Computed values

orthorhombic AlGaZn₂La (Imm2, orthorhombic), (001)-plane biaxial strain: +1%
functional: DFT-HSE06
near-Fermi-level density of states (DOS, window half-width ≈ 0.2 eV): 0.250 states/eV per atom

La3CoO (Pm-3m)
functional: DFT-PBEsol
near-Fermi-level density of states (DOS, window half-width ≈ 0.2 eV): 1.286 states/eV per atom
degree of spin polarisation around EF: -16.58 %
maximum site-projected spin moment: 1.558 μB

tetragonal YCaSeS (P4mm, tetragonal)
functional: DFT-r2SCAN
near-Fermi-level density of states (DOS, window half-width ≈ 0.2 eV): 0.283 states/eV per atom
GH: 47.56 GPa
E_Hill: 117.3 GPa
elastic constant C11: 130.8 GPa
elastic constant C12: 68.00 GPa
elastic constant C13: 21.04 GPa

orthorhombic Co₅WTa₂ (Pmmm, orthorhombic), at 4 gigapascals
functional: DFT-r2SCAN
near-Fermi-level density of states (DOS, window half-width ≈ 0.2 eV): 0.845 states/eV per atom

trigonal Ga₂Ni₂LaMg (P3̄m1, trigonal), +2.4% biaxial (0001) strain at constant perpendicular cell length
functional: vdW-DF3-opt2
near-Fermi-level density of states (DOS, window half-width ≈ 0.2 eV): 0.659 states/eV per atom
strain energy per atom: 13.76 meV atom⁻¹
mean in-plane normal stress in the tension-positive convention: 4.971 GPa

V7Cu (Im-3m)
functional: DFT-HSE06
near-Fermi-level density of states (DOS, window half-width ≈ 0.2 eV): 0.942 states/eV per atom

tetragonal PbFeMn₂ (P4/mmm, tetragonal)
functional: DFT (LDA)
near-Fermi-level density of states (DOS, window half-width ≈ 0.2 eV): 1.094 states/eV per atom
mean Fermi velocity ⟨vF⟩: 1.696 10⁵ m/s
degree of spin polarisation around EF: -13.01 %
maximum site-projected spin moment: 2.566 μB
magneto-crystalline anisotropy energy per atom (positive values indicate an easy axis): -0.177 meV atom⁻¹
magnetocrystalline anisotropy constant K (K > 0 for an easy axis): -1.944 MJ/m³

tetragonal AuV (P4/mmm, tetragonal), +1.5% [001] uniaxial strain
functional: DFT-r2SCAN
remark: doubtful
near-Fermi-level density of states (DOS, window half-width ≈ 0.2 eV): 1.175 states/eV per atom
axial stress under uniaxial loading (tensile positive): 1.254 GPa

tetragonal Al₂Cu₅ (I4/mmm, tetragonal), at 2.5 gigapascals
functional: DFT (LDA)
near-Fermi-level density of states (DOS, window half-width ≈ 0.2 eV): 0.253 states/eV per atom

rhombohedral SnIn₂Cu₄ (R3̄m, rhombohedral), fixed Au₄In₂Sn cell
functional: DFT-PBEsol
remark: doubtful
near-Fermi-level density of states (DOS, window half-width ≈ 0.2 eV): 0.374 states/eV per atom

LaBi (P4/mmm), at 6 GPa
functional: SCAN
near-Fermi-level density of states (DOS, window half-width ≈ 0.2 eV): 0.377 states/eV per atom

Ag2Au2Sn (P3m1)
functional: DFT-PBEsol
remark: doubtful
near-Fermi-level density of states (DOS, window half-width ≈ 0.2 eV): 0.348 states/eV per atom

fluorite-type Sn₂Pt (Fm3̄m, cubic), (111)-plane biaxial strain: +0.75%
functional: r2SCAN+SOC
near-Fermi-level density of states (DOS, window half-width ≈ 0.2 eV): 0.320 states/eV per atom
mean Fermi velocity ⟨vF⟩: 8.512 10⁵ m/s
strain energy per atom: 1.003 meV atom⁻¹
mean in-plane normal stress in the tension-positive convention: 0.964 GPa

trigonal CeAg₂N₂ (P3̄m1, trigonal), (0001)-plane biaxial strain: +2.4%
functional: r2SCAN-L
near-Fermi-level density of states (DOS, window half-width ≈ 0.2 eV): 0.086 states/eV per atom
strain energy per atom: 8.802 meV atom⁻¹
mean in-plane normal stress in the tension-positive convention: 4.111 GPa

La2Ni4InSi3 (P-4m2), -4.5% uniaxial strain along [100]
functional: BEEF-vdW
near-Fermi-level density of states (DOS, window half-width ≈ 0.2 eV): 0.724 states/eV per atom
strain energy per atom: 12.10 meV atom⁻¹
axial stress under uniaxial loading (tensile positive): -4.948 GPa

tetragonal Ta₂Se (P4/nmm, tetragonal), (001)-plane biaxial strain: -1%
functional: r2SCAN+D3(BJ)
near-Fermi-level density of states (DOS, window half-width ≈ 0.2 eV): 0.623 states/eV per atom
strain energy per atom: 4.140 meV atom⁻¹
mean in-plane normal stress in the tension-positive convention: -3.645 GPa